First-principles data

Calculations on an O atom (bonded to 2 Ga and 1 Zn; 3.91 Å from the defect) at interstitial H (charge -1; as a hydroxyl; nearest metals Ga at 2.3 Å, Ga at 2.4 Å, Ga at 2.6 Å, Ga at 2.7 Å and Ga at 2.8 Å) in amorphous In-Ga-Zn oxide (In:Ga:Zn = 1:4:1) with r2SCAN (remark: not checked against measurements; a learned potential made the glass; metals trap two of the electrons, and in HSE06 such forms are almost never as stable as charge +1; includes a lasting rearrangement of the glass; without the cell's charged background, about 0.2 eV higher per unit of positive charge; with the core hole its sign may differ) yield an initial-state O 1s core-level binding energy shift relative to the O average in the defect-free film of 0.02 eV and an initial-state ΔBE(O 1s) vs. the same atom without the defect of -0.02 eV.